Computed values

## Ag1 Au4 Ba5 (space group P4/mmm)
DFT-r2SCAN results
plasma frequency: 4.97 eV
rms Fermi velocity: 6.04 ×10⁵ m/s
resistivity times mean free path: 12.8 ×10⁻¹⁶ Ω m²
lowest plasma frequency: 4.84 eV
highest plasma frequency: 5.03 eV
resistivity times mean free path along best axis: 12.4 ×10⁻¹⁶ Ω m²

## P2 Se6 Sr2 (space group R-3)
r²SCAN+rVV10 results
electrons per atom (filled shells, P 3p): 3.0
electrons per atom (filled shells, Se 4p): 4.7
band centre from the valence band top (filled shells, Se 4p): -1.86 eV

## Al3 Sc3 Si2 Zn1 (space group P-62m)
DFT-r2SCAN results
resistivity times mean free path along worst axis: 23.9 ×10⁻¹⁶ Ω m²

## C8H24Cl2N4 (space group P21/c)
r²SCAN+rVV10 results
hole mass (along b): 2.3 m_e
hole mass (at 13° from [10−1]): 13 m_e
hole mass (at 23° from [101]): 40 m_e

## Ba2Sr3Zn7 (space group P-62m)
DFT-r2SCAN results
volume: 30 Å³/atom

## O8 P2 Pu1 Rb3 (space group C2/m)
r²SCAN+U results
site moments (Pu): 4.44 μB

## perovskite KNiF3 (space group Pm-3m)
r²SCAN+U shifted to the HSE06 gap results
onset of direct absorption at 10 per μm: 6.81 eV
direct absorption at 589 nm: 0.00 per μm
efficiency of an ideal solar cell 0.5 μm thick by direct absorption: 0.0 %

## Bi1 Cu1 O1 Te1 (space group P4/nmm)
GW (G0W0 from HSE06) results
quasiparticle weight at valence top: 0.77
quasiparticle weight at conduction bottom: 0.79